According to r2SCAN+rVV10, Cd2BF4As (space group I-42d) has a mass density of 3.95 g/cm^3 and an energy of cohesion of 4.00 eV/atom. At the r²SCAN level, NbBO4 (space group I41/a) shows a mass density of 5.68 g/cm^3 and an energy of cohesion of 6.60 eV/atom. Measurements on NbBO4 (zircon type, I41/amd) find a density of 5.27 g/cm³ (X-ray density). At the r2SCAN+rVV10 level, NbAlN2 (space group P63/mmc) shows a mass density of 6.53 g/cm^3, an energy above the convex hull of competing phases of 74 meV atom⁻¹ and an energy of cohesion of 6.50 eV/atom. According to r2SCAN+rVV10, LiAgBr2 (space group R-3m) has a mass density of 5.16 g/cm^3, an energy above the convex hull of competing phases of 20 meV atom⁻¹ and an energy of cohesion of 3.00 eV/atom. At the r2SCAN+D4 level, lanthanum oxide bromide (space group P4/nmm) shows a mass density of 6.06 g/cm^3 and an energy above the convex hull of competing phases of -171 meV atom⁻¹. In the lab, it shows a density of 6.11 g/cm³ (PbFCl type, X-ray density from lattice constants, X-ray diffraction). At the r²SCAN level, Cr3MgNa4O12 (space group C2/c) shows a mass density of 2.96 g/cm^3, an energy above the convex hull of competing phases of 17 meV atom⁻¹ and an energy of cohesion of 4.64 eV/atom. At the r2SCAN+D4 level, Nb2NF7 (space group Ima2) shows a mass density of 3.77 g/cm^3 and an energy above the convex hull of competing phases of 35 meV atom⁻¹. At the r²SCAN level, MgLi2SiS4 (space group Pmn21) shows a mass density of 2.00 g/cm^3, an energy above the convex hull of competing phases of -4 meV atom⁻¹ and an energy of cohesion of 4.01 eV/atom.